First-principles data

According to r²SCAN, Li3ScO3 (P-31m) has a bulk modulus K of 107 GPa.

At the GGA-PBEsol level, Ti8C5 (R-3m) shows a bulk modulus K of 182 GPa.

At the r2SCAN+rVV10 level, TaS (P6_3/mmc) shows a bulk modulus K of 215 GPa.

According to r2SCAN+rVV10, Sc2S (P4/nmm) has a bulk modulus K of 81 GPa.